First-principles data

Within r²SCAN, trigonal Ag3Te2 [P-3m1] is found to have a lattice parameter along the a axis of 4.331 angstrom, a unit-cell edge length c of 7.588 angstrom, a D_calc of 7.799 g/cm3 and an average nearest-neighbor distance ⟨dNN⟩ of 2.891 angstrom.
Within PET-OMAD-S (machine-learned potential), triclinic ZnIn3AsTe4 [P1] is found to have a VRH shear modulus G of 17.70 GPa, a VRH Young's modulus of 44.46 GPa, a Poisson's ratio νH in the Hill approximation of 0.256, a longitudinal wave velocity of the polycrystalline aggregate of 3.050 km s⁻¹, a polycrystalline shear wave velocity of 1.746 km s⁻¹ and a Debye temperature ΘD from the average sound velocity of 182.6 K.
TaW3Mo4 [Pmmm] was studied in HISS, where its computed VBM–CBM gap equals 0.00 eV.
tetragonal Ti5MoSb2 [P-4m2] was studied in r²SCAN, where its E_f equals -0.41 eV atom⁻¹.
rhombohedral CsK2Ag3Sb2 [R-3m] was studied in r2SCAN-L, where its E_f equals -0.43 eV atom⁻¹.
tetragonal Sc2HfZn [P4/mmm] was studied in PET-MAD-S 1.6 (machine-learned potential), where its lowest Γ-point phonon frequency excluding acoustic modes (imaginary reported as negative) equals 101.2 cm⁻¹.
AgTeS [P1] was studied in OFR2, where its computed VBM–CBM gap equals 0.49 eV.
tetragonal SiGe13 [I-4m2] was studied in r²SCAN, where its computed VBM–CBM gap equals 0.51 eV.